Ga$_2$Al$_3$NP$_4$ [R3m]
functional: DFT-r2SCAN
formation energy: -0.6 eV/atom

ordered Cd$_{0.6}$Zn$_{0.4}$S$_{0.2}$Se$_{0.8}$ [R3m]
functional: DFT (LDA)
remark: doubtful: it includes the strain energy of another functional's geometry
formation energy: -0.6 eV/atom

Ca2ScAg4Ge3 [P-4m2]
functional: DFT (LDA)
remark: doubtful: it includes the strain energy of another functional's geometry
formation energy: -0.4 eV/atom

FeNi$_2$Co$_9$N$_3$ [P$\bar{3}$m1]
functional: DFT-PBEsol
formation energy: 0.0 eV/atom